DFT results

1. Ca2LaZn in I4/mmm: r2SCAN+rVV10 shear modulus μ 18 GPa, Young's modulus of elasticity 44 GPa
2. tetragonal TiRh2Cu in P4/mmm: DFT-r2SCAN shear modulus μ 89 GPa, Young's modulus of elasticity 235 GPa
3. Y3ReC3 in Cmcm: r2SCAN+rVV10 shear modulus μ 75 GPa, Young's modulus of elasticity 189 GPa
4. monoclinic Zr5Ti7O24 in Pc: G0W0 with the Bethe-Salpeter equation (from r2SCAN) calculated optical gap E_opt from G_0W_0 plus the Bethe-Salpeter equation 4.20 eV, G0W0-BSE energy of the first direct exciton 4.21 eV, calculated Eb of the optical-gap exciton 0.84 eV
5. tetragonal La5AsS4 in I4/mmm: r2SCAN+rVV10 B0 84 GPa
6. orthorhombic CaGaP(001) in Pnma: r2SCAN+rVV10 work function 4.0 eV
7. Be8Sn7SiAs12P4 in P1, (2-10) surface: DFT-r2SCAN (remark: may be polar) surface energy γ 0.9 J/m2
8. ilmenite-type sodium niobate: DFT (LDA) E_f -2.8 eV/atom [expt.: NaNbO3 (Pbcm): formation enthalpy = -2.7277 eV/atom (298 K)]
9. orthorhombic LiV2N3 in Cmcm: DFT-r2SCAN (remark: the magnetic order is undecided) largest local moment 0.41 μB, net magnetization 0.00 T, abs((N_↑ − N_↓)/(N_↑ + N_↓)) at EF 0.00 %, energy of the lowest non-ferromagnetic order relative to the ferromagnetic state -3 meV per magnetic atom
10. monoclinic Mg(ClO4)2·2H2O in C2/m: r2SCAN+rVV10 V/N 11 Å3/atom
11. hexagonal Sr3SbAs2 in P-62m: the study of doping limits (r2SCAN+rVV10, against HSE06's band edges) n-type doping limit below the conduction band minimum 0.10 eV, p-type dopability limit above the valence band edge -0.30 eV, lower of the two doping limits, each measured into the gap from its band edge -0.30 eV
12. tetragonal ordered CdTe0.5Se0.5 in I-42d: r2SCAN+rVV10 shallow-donor binding energy in the hydrogenic effective-mass approximation 11.8 meV, orbit radius of a donor electron in the hydrogenic model 59.1 Å, static dielectric constant for point-charge screening 10.3
13. ZnHfN2 in P3m1, (11-20) surface: r2SCAN+rVV10 surface energy γ 2.0 J/m2
14. orthorhombic Cu2BeSnTe4 in Pmn21: r2SCAN+rVV10 B0 56 GPa
15. trigonal MgV2Ru3(10-12) in P-3m1: DFT-r2SCAN work function 4.6 eV
16. triclinic La2AgCuW4O16 in P1: DFT-HSE06 V/N 14 Å3/atom
17. orthorhombic Re3Fe13 in Amm2: DFT-r2SCAN calculated band gap 0.0 eV
18. orthorhombic silicon monoselenide in Pnma: QSGW minimum vertical gap Eg,dir in qsGW 1.08 eV
19. CuGe2P3 in Cc, (010) surface: HSE06, as a correction to r2SCAN+rVV10 HSE06 ionization potential 4.97 eV, electron affinity χ calculated with HSE06 4.31 eV
20. tetragonal Ba4Hf3O10 in I4/mmm: r2SCAN+rVV10 B0 148 GPa
21. BaLa8CoSi6O26 in P3, interstitial Cl: r2SCAN+U effective volume of one added chlorine atom 16.0 Å^3, total magnetic moment of the cell with one extra Cl atom relative to the pristine cell -1 μB
22. CdInPS in R3m, N on S's site: the study of a defect (r2SCAN+rVV10, against HSE06's band edges) defect formation energy at mid-gap under the most favorable growth conditions 2.32 eV
23. tetragonal DyPdIn5 in P4/mmm: DFT-r2SCAN (remark: 4f levels left out) calculated band gap 0.0 eV
24. triclinic CuIn12V3O28 in P1: DFT-r2SCAN V/N 12 Å3/atom
25. monoclinic YZr5N4 in C2/m, point defect Cl_i: DFT-r2SCAN binding energy Eb of one inserted Cl atom 0.87 eV, effective volume of one added chlorine atom 10.4 Å^3, total magnetic moment of the cell with one extra Cl atom relative to the pristine cell 0.00 μB
26. FeGa4 in Im-3m, transition: Curie: r2SCAN disordered spins mean-field Curie temperature from disordered local moments 1620 K
27. monoclinic Ag3Sn4Se8(11-1) in C2/m: r2SCAN+rVV10 surface energy γ 0.5 J/m2
28. orthorhombic Sc7Hg2Te2 in Imm2: r2SCAN+rVV10 shear modulus μ 35 GPa, Young's modulus of elasticity 91 GPa
29. orthorhombic Bi3RuO7 in C2221: r2SCAN+rVV10 E_f -1.3 eV/atom
30. orthorhombic Sc4Bi3Te in Cmmm, point defect B_i: r2SCAN+rVV10 effective volume of one added boron atom 8.7 Å^3, total magnetic moment of the cell with one extra B atom relative to the pristine cell 0.00 μB
31. delafossite CuGaO2 in R-3m: r2SCAN+rVV10 E_f -1.6 eV/atom
32. tetragonal NdNi2Sn2 in P4/nmm: DFT-r2SCAN E_f -0.5 eV/atom